gas-phase protolysis TaH2(NH2)Cp2 + NH3 → TaH(NH2)2Cp2 + H2
functional: PBE0-D3(BJ)//ωB97X-D3(BJ)
remark: the same calculation in ωB97M-V missed its lab check on transition metals' reaction enthalpies
ΔH_rxn at 298 K: 23.8 kJ mol⁻¹

ligand exchange between VCl4 and SiH3N(CH3)2 to give V(N(CH3)2)Cl3 and SiH3Cl in the gas phase
functional: PBE0-D3(BJ)//ωB97X-D3(BJ)
remark: not checked against measurements
ΔH_rxn at 298 K: -58.2 kJ mol⁻¹

protolytic elimination of CH4 from Pt(CH3O)(CH3)(CO)2 + CH3OH to form Pt(CH3O)2(CO)2 in the gas phase
functional: PW6B95-D3(BJ)//ωB97X-D3(BJ)
remark: the same calculation in ωB97M-V missed its lab check on transition metals' reaction enthalpies
ΔH_rxn at 298 K: -1.6 kJ mol⁻¹

protolytic elimination of HF from WO(NH2)3F + NH3 to form WO(NH2)4 in the gas phase
functional: PW6B95-D3(BJ)//ωB97X-D3(BJ)
remark: the same calculation in ωB97M-V missed its lab check on transition metals' reaction enthalpies
ΔH_rxn at 298 K: 115.8 kJ mol⁻¹

gas-phase protolysis NiCp2 + CH3CH2OH → Ni(CH3CH2O)Cp + CpH
functional: ωB97M-V//ωB97X-D3(BJ)
remark: this method missed its lab check on transition metals' reaction enthalpies
ΔH_rxn at 298 K: 92.8 kJ mol⁻¹
reaction free energy ΔG at 100 °C and 1 bar: 80.2 kJ mol⁻¹
reaction free energy ΔG at 200 °C and 1 bar: 77.5 kJ mol⁻¹
reaction free energy ΔG at 300 °C and 1 bar: 75.0 kJ mol⁻¹
reaction free energy ΔG at 400 °C and 1 bar: 72.6 kJ mol⁻¹

protonolysis reaction GaF3 + CH3CH(CH3)OH → Ga(CH3CH(CH3)O)F2 + HF in the gas phase
functional: CCSD(T)//ωB97X-D3(BJ)
ΔH_rxn at 298 K: 5.8 kJ mol⁻¹

gas-phase ligand exchange Ru(acac)2(CO)2 + SiH(CH3)3 → RuH(acac)(CO)2 + Si(CH3)3(OC(CH3)(CHC(CH3)(O))), acac: acetylacetonate
functional: ωB97M-V//ωB97X-D3(BJ)
remark: not checked against measurements
ΔH_rxn at 298 K: 12.4 kJ mol⁻¹
reaction free energy ΔG at 100 °C and 1 bar: -4.0 kJ mol⁻¹
reaction free energy ΔG at 200 °C and 1 bar: -8.3 kJ mol⁻¹
reaction free energy ΔG at 300 °C and 1 bar: -12.5 kJ mol⁻¹
reaction free energy ΔG at 400 °C and 1 bar: -16.8 kJ mol⁻¹

the gas-phase ligand exchange InF3 + BBr3 → InBrF2 + BBr2F
functional: PW6B95-D3(BJ)//ωB97X-D3(BJ)
remark: not checked against measurements
ΔH_rxn at 298 K: -153.5 kJ mol⁻¹